compound  space group  case  method  Bader charge of the As atom in charge state -1 [e]
BiSbTe3  P2/m  As on Te's site, an ordered alloy, on the 2n site with 1 Sb + 2 Bi neighbours at a mean 3.04 Å  r2SCAN+rVV10  -0.49